Calculated properties

## Sc3Au4Zn (space group P4/mmm)
r²SCAN results
nearest-neighbour Au–Zn distance: 2.80 angstrom
nearest-neighbour Sc–Au distance: 2.87 angstrom

## monoclinic PdAs$_2$ (space group C2/c, No. 15)
r²SCAN results
nearest-neighbour Pd–As distance: 2.44 angstrom

## tetragonal Ti$_3$NbZn$_2$ (space group P4/mmm, No. 123)
r²SCAN results
nearest-neighbour Ti–Zn distance: 2.75 angstrom
nearest-neighbour Ti–Nb distance: 2.80 angstrom

## rhombohedral Sr$_3$Pd$_7$Au$_2$ (space group R$\bar{3}$m, No. 166)
r²SCAN results
shortest Pd–Pd distance: 2.75 angstrom
nearest-neighbour Pd–Au distance: 2.76 angstrom
nearest-neighbour Sr–Pd distance: 3.15 angstrom
nearest-neighbour Sr–Au distance: 3.20 angstrom

## orthorhombic Y$_6$AgGa$_2$ (space group Immm, No. 71)
r²SCAN results
shortest Ga–Ga distance: 2.51 angstrom
nearest-neighbour Y–Ga distance: 2.88 angstrom
nearest-neighbour Y–Ag distance: 3.17 angstrom

## tetragonal Sc$_2$Ir$_5$GaSi$_2$ (space group P4/mbm, No. 127)
r²SCAN results
nearest-neighbour Ir–Si distance: 2.38 angstrom
nearest-neighbour Sc–Si distance: 2.65 angstrom
nearest-neighbour Ir–Ga distance: 2.68 angstrom

## trigonal TlPu$_2$O$_6$ (space group P312, No. 149)
r2SCAN+U results
nearest-neighbour Pu–O distance: 2.15 angstrom
nearest-neighbour Tl–O distance: 2.34 angstrom

## triclinic C$_{11}$H$_{14}$N$_4$O$_2$ (space group P1, No. 1)
r2SCAN+rVV10 results
nearest-neighbour H–N distance: 1.02 angstrom
nearest-neighbour C–H distance: 1.07 angstrom
nearest-neighbour C–N distance: 1.34 angstrom
nearest-neighbour C–O distance: 1.42 angstrom

## Rb2PuZrTe4 (space group P2/m)
r2SCAN+rVV10 results
nearest-neighbour Zr–Te distance: 2.97 angstrom
nearest-neighbour Pu–Te distance: 3.13 angstrom
nearest-neighbour Rb–Te distance: 3.53 angstrom

## tetragonal NaPuMoO$_4$(SO$_4$) (space group I$\bar{4}$, No. 82)
r2SCAN+U results
nearest-neighbour S–O distance: 1.49 angstrom
nearest-neighbour Mo–O distance: 1.77 angstrom
nearest-neighbour Pu–O distance: 2.39 angstrom
nearest-neighbour Na–O distance: 2.48 angstrom

## tetragonal MgNi$_9$Al$_2$ (space group P4/mmm, No. 123)
r²SCAN results
nearest-neighbour Ni–Al distance: 2.48 angstrom
shortest Ni–Ni distance: 2.48 angstrom
nearest-neighbour Mg–Ni distance: 2.52 angstrom

## orthorhombic CuNiCrO$_4$ (space group Imma, No. 74)
r2SCAN+U results
nearest-neighbour Cu–O distance: 1.93 angstrom
nearest-neighbour Cr–O distance: 1.94 angstrom
nearest-neighbour Ni–O distance: 1.98 angstrom

## tetragonal Pb$_2$HfTiO$_6$ (space group I4mm, No. 107)
r²SCAN results
nearest-neighbour Ti–O distance: 1.82 angstrom
nearest-neighbour Hf–O distance: 1.94 angstrom
nearest-neighbour Pb–O distance: 2.55 angstrom

## monoclinic SrYb$_2$(PO$_4$)$_2$·2H$_2$O (space group C2/m, No. 12)
r²SCAN results
nearest-neighbour H–O distance: 0.97 angstrom
nearest-neighbour P–O distance: 1.53 angstrom
nearest-neighbour Yb–O distance: 2.34 angstrom
nearest-neighbour Sr–O distance: 2.54 angstrom

## orthorhombic CaBiVO$_5$ (space group Pbca, No. 61)
r²SCAN results
nearest-neighbour V–O distance: 1.68 angstrom
nearest-neighbour Bi–O distance: 2.11 angstrom
nearest-neighbour Ca–O distance: 2.37 angstrom

## orthorhombic K$_2$SrBr$_4$ (space group Pbam, No. 55)
r2SCAN+rVV10 results
nearest-neighbour Sr–Br distance: 2.99 angstrom
nearest-neighbour K–Br distance: 3.25 angstrom

## monoclinic Mo$_2$Rh$_5$Pt$_5$ (space group C2/m, No. 12)
r²SCAN results
nearest-neighbour Mo–Rh distance: 2.66 angstrom
shortest Rh–Rh distance: 2.67 angstrom
nearest-neighbour Rh–Pt distance: 2.69 angstrom
nearest-neighbour Mo–Pt distance: 2.70 angstrom

## orthorhombic PbO (space group Fmm2, No. 42)
r2SCAN+rVV10 results
nearest-neighbour Pb–O distance: 2.22 angstrom

## BaRhAs2 (space group Cmcm)
r²SCAN results
nearest-neighbour Rh–As distance: 2.47 angstrom
nearest-neighbour Ba–As distance: 3.40 angstrom

## cubic La$_3$Cu$_3$As$_4$ (space group I$\bar{4}$3d, No. 220)
r²SCAN results
nearest-neighbour Cu–As distance: 2.61 angstrom
nearest-neighbour La–Cu distance: 2.89 angstrom

## monoclinic Ac$_2$MnSnS$_6$ (space group P2$_1$/c, No. 14)
r²SCAN results
nearest-neighbour Mn–S distance: 2.49 angstrom
nearest-neighbour Sn–S distance: 2.54 angstrom
nearest-neighbour Ac–S distance: 3.00 angstrom

## LaScMgPt2 (space group I-4m2)
r²SCAN results
nearest-neighbour Mg–Pt distance: 2.71 angstrom
nearest-neighbour Sc–Pt distance: 2.71 angstrom
nearest-neighbour La–Pt distance: 3.29 angstrom

## tetragonal La$_2$MgPd$_3$Ge$_4$ (space group P$\bar{4}$m2, No. 115)
r²SCAN results
nearest-neighbour Pd–Ge distance: 2.50 angstrom
nearest-neighbour Mg–Ge distance: 2.66 angstrom
nearest-neighbour La–Ge distance: 3.30 angstrom

## orthorhombic Au$_2$Al (space group Pnma, No. 62)
r²SCAN results
nearest-neighbour Au–Al distance: 2.63 angstrom

## Sr2YPt4Sn3 (space group P-4m2)
r²SCAN results
nearest-neighbour Pt–Sn distance: 2.63 angstrom
nearest-neighbour Y–Pt distance: 2.81 angstrom
nearest-neighbour Sr–Pt distance: 3.45 angstrom

## triclinic BaRh(SO$_4$)$_2$ (space group P$\bar{1}$, No. 2)
r²SCAN results
nearest-neighbour S–O distance: 1.46 angstrom
nearest-neighbour Rh–O distance: 2.05 angstrom
nearest-neighbour Ba–O distance: 2.69 angstrom

## monoclinic Fe$_4$OF$_7$ (space group Cm, No. 8)
r2SCAN+U results
nearest-neighbour Fe–O distance: 1.82 angstrom
nearest-neighbour Fe–F distance: 1.94 angstrom

## orthorhombic NaScZrO$_4$ (space group Pmc2$_1$, No. 26)
r²SCAN results
nearest-neighbour Zr–O distance: 2.07 angstrom
nearest-neighbour Sc–O distance: 2.09 angstrom
nearest-neighbour Na–O distance: 2.48 angstrom

## Cu3Au-type La$_3$In
r²SCAN results
nearest-neighbour La–In distance: 3.59 angstrom
shortest La–La distance: 3.59 angstrom

## orthorhombic Pt$_{12}$InSb$_3$ (space group Fmm2, No. 42)
r²SCAN results
nearest-neighbour Pt–Sb distance: 2.64 angstrom
shortest Pt–Pt distance: 2.73 angstrom
nearest-neighbour Pt–In distance: 2.81 angstrom

## monoclinic C$_{12}$H$_{14}$CuN$_4$O$_5$ (space group C2, No. 5)
r2SCAN+rVV10 results
nearest-neighbour O–H distance: 0.97 angstrom
nearest-neighbour N–H distance: 1.01 angstrom
nearest-neighbour C–H distance: 1.08 angstrom
nearest-neighbour C–O distance: 1.24 angstrom
nearest-neighbour C–N distance: 1.34 angstrom
nearest-neighbour Cu–N distance: 1.97 angstrom

## rhombohedral Ba$_2$Co$_2$PaO$_6$ (space group R$\bar{3}$m, No. 166)
r2SCAN+U results
nearest-neighbour Co–O distance: 1.91 angstrom
nearest-neighbour Pa–O distance: 2.17 angstrom
nearest-neighbour Ba–O distance: 2.82 angstrom